Calculated properties

RbLi2Be2F7 in P21/c by r2SCAN + spin-orbit coupling → valence-band spin splitting Δv 0.00 meV, valence-band linear Rashba/Dresselhaus spin-splitting coefficient 0.00 eV Å, conduction-band spin splitting 0.00 meV, linear spin-splitting coefficient of the conduction band 0.00 eV Å
ZnAlPS in #160 by r2SCAN + spin-orbit coupling → valence-band spin splitting Δv 0.00 meV, conduction-band spin splitting 0.00 meV
Cs2TlAg3Cl6 in P4/mmm by r2SCAN + spin-orbit coupling → valence-band spin splitting Δv 0.00 meV, valence-band linear Rashba/Dresselhaus spin-splitting coefficient 0.00 eV Å, conduction-band spin splitting 0.00 meV, linear spin-splitting coefficient of the conduction band 0.00 eV Å
C₁₄H₁₇NO₂ in #4 by r2SCAN + spin-orbit coupling → valence-band spin splitting Δv 0.00 meV, conduction-band spin splitting 0.00 meV
Na2ZnSi2O6 in Fdd2 by r2SCAN + spin-orbit coupling → valence-band spin splitting Δv 16 meV, conduction-band spin splitting 0.00 meV
Ba₂YAg₅S₆ in #12 by r2SCAN + spin-orbit coupling → valence-band spin splitting Δv 0.00 meV, valence-band linear Rashba/Dresselhaus spin-splitting coefficient 0.00 eV Å, conduction-band spin splitting 0.00 meV, linear spin-splitting coefficient of the conduction band 0.00 eV Å
AgMgVO₄ in #62 by r2SCAN + spin-orbit coupling → valence-band spin splitting Δv 0.00 meV, valence-band linear Rashba/Dresselhaus spin-splitting coefficient 0.00 eV Å, conduction-band spin splitting 0.00 meV, linear spin-splitting coefficient of the conduction band 0.00 eV Å
CsTl₂SeF in #11 by r2SCAN + spin-orbit coupling → valence-band spin splitting Δv 0.00 meV, valence-band linear Rashba/Dresselhaus spin-splitting coefficient 0.00 eV Å, conduction-band spin splitting 0.00 meV, linear spin-splitting coefficient of the conduction band 0.00 eV Å
BaAg2S2 in I4/mmm by r2SCAN + spin-orbit coupling → valence-band spin splitting Δv 0.00 meV, valence-band linear Rashba/Dresselhaus spin-splitting coefficient 0.00 eV Å, conduction-band spin splitting 0.00 meV, linear spin-splitting coefficient of the conduction band 0.00 eV Å
C₇H₁₁CuI₂N₂ in #12 by r2SCAN + spin-orbit coupling → valence-band spin splitting Δv 0.00 meV, valence-band linear Rashba/Dresselhaus spin-splitting coefficient 0.00 eV Å, conduction-band spin splitting 0.00 meV, linear spin-splitting coefficient of the conduction band 0.00 eV Å
YBO₂Se in #36 by r2SCAN + spin-orbit coupling → valence-band spin splitting Δv 2 meV, valence-band linear Rashba/Dresselhaus spin-splitting coefficient 0.14 eV Å, conduction-band spin splitting 0.00 meV
CaAg₂TiF₈ in #10 by r2SCAN + spin-orbit coupling → valence-band spin splitting Δv 0.00 meV, valence-band linear Rashba/Dresselhaus spin-splitting coefficient 0.00 eV Å, conduction-band spin splitting 0.00 meV, linear spin-splitting coefficient of the conduction band 0.00 eV Å